Simulation summary

1. Ti substituting for Al at the Σ3 (112)[1-10] symmetric tilt grain boundary in L1_2 Al3Sc, 1 solute atom per 1.64 nm²: DFT-PBEsol (remark: not checked against measurements) segregation energy at the most stable site, relative to a substitutional site in bulk Al3Sc (negative = favorable segregation) -1.25 eV